DFT results

Task: estimate the r2SCAN+rVV10 result for molybdenum-site iron (Fe<sub>Mo</sub>) (site 3 of 3) in WMo<sub>3</sub>S<sub>6</sub>Te<sub>2</sub> (No. 156) (16.7% Fe doping).
Answer: lattice parameter a 3.262 Å, c lattice constant 25.60 Å, average distance from the dopant site to its 6 nearest neighbors 2.317 Å and relative change in volume per atom -0.775 %